r2SCAN+rVV10 shifted to the HSE06 gap predicts that Tl2PtAs2S6 (P-3) has a RI at 589 nm (polarization ⊥ c) of 3.86 and a refractive index along the c axis at 589 nm of 4.38.

r2SCAN+U shifted to the HSE06 gap gives monoclinic MgMnTi(PO₄)₃ (#9) a principal refractive index at 589 nm (axis nearly normal to the ab plane) of 1.81, a refractive index n at 9° from [100] (λ = 589 nm) of 1.85 and a refractive index n_b at 589 nm of 1.86.

r2SCAN+rVV10 shifted to the HSE06 gap predicts that orthorhombic C₉H₂₀N₄ (#36) has a refractive index along the a axis at 589 nm of 1.58, a refractive index n_b at 589 nm of 1.63 and a refractive index along the c axis at 589 nm of 1.78.

r2SCAN+rVV10 shifted to the HSE06 gap gives triclinic TlCeSiS₄ (#2) a refractive index n at 50° from [100] (λ = 589 nm) of 2.23, a refractive index n at 28° from [010] (λ = 589 nm) of 2.25 and a refractive index (589 nm, 25° from c) of 2.27.

r2SCAN+U shifted to the HSE06 gap gives Li2MnO2 (P-3m1) a RI at 589 nm (polarization ⊥ c) of 1.85 and a refractive index along the c axis at 589 nm of 1.86.

r2SCAN shifted to the HSE06 gap predicts that NaPtF5 (C2/c) has a n(589 nm) nearly ⊥ bc of 1.64, a refractive index n_b at 589 nm of 1.66 and a refractive index (589 nm, 5° from c) of 1.75.

r2SCAN+rVV10 shifted to the HSE06 gap predicts that C26H32Cl2MnN4O2 (P-1) has a refractive index n at 29° from [010] (λ = 589 nm) of 1.73, a refractive index (589 nm, 15° from c) of 1.80 and a refractive index n at 44° from [100] (λ = 589 nm) of 1.90.

r2SCAN+rVV10 shifted to the HSE06 gap predicts that MnTe (P21/m) has a refractive index n at 31° from [100] (λ = 589 nm) of 3.20, a refractive index n_b at 589 nm of 3.51 and a refractive index (589 nm, 41° from c) of 3.70. When MnTe (P63/mmc) is measured, the refractive index is 3.24 (in the basal plane, measured between 8 and 14 um, light propagating along c).

r2SCAN+rVV10 shifted to the HSE06 gap gives monoclinic PtTiS₄ (#10) a refractive index n_b at 589 nm of 2.50, a refractive index (589 nm, 42° from c) of 3.59 and a refractive index n at 41° from [100] (λ = 589 nm) of 3.74.

r2SCAN shifted to the HSE06 gap predicts that hexagonal BaLaSi₄N₇ (#186) has a RI at 589 nm (polarization ⊥ c) of 2.22 and a refractive index along the c axis at 589 nm of 2.23.

r2SCAN shifted to the HSE06 gap predicts that Na2Li2ZnTeO6 (C2) has a principal refractive index at 589 nm (axis nearly normal to the ab plane) of 1.75, a refractive index n at 4° from [100] (λ = 589 nm) of 1.79 and a refractive index n_b at 589 nm of 1.80.

r2SCAN+rVV10 shifted to the HSE06 gap gives trigonal Cs₃RbCd₂Cl₈ (#164) a RI at 589 nm (polarization ⊥ c) of 1.62 and a refractive index along the c axis at 589 nm of 1.67.

r2SCAN+rVV10 shifted to the HSE06 gap predicts that C10H7BF2N2O2 (P-1) has a refractive index n at 51° from [100] (λ = 589 nm) of 1.48, a refractive index n at 39° from [100] (λ = 589 nm) of 1.87 and a refractive index n at 41° from [010] (λ = 589 nm) of 2.40.

r2SCAN+rVV10 shifted to the HSE06 gap predicts that monoclinic Cs₂LaPrS₄ (#10) has a refractive index at 589 nm normal to the ab plane of 2.20, a refractive index along the a axis at 589 nm of 2.30 and a refractive index n_b at 589 nm of 2.30.

r2SCAN+rVV10 shifted to the HSE06 gap gives rhombohedral Rb₃K₂AuBi₂ (#166) a RI at 589 nm (polarization ⊥ c) of 2.93 and a refractive index along the c axis at 589 nm of 6.13.

r2SCAN+rVV10 shifted to the HSE06 gap gives trigonal Tb₂GeBr₂ (#164) a RI at 589 nm (polarization ⊥ c) of 2.10 and a refractive index along the c axis at 589 nm of 3.17.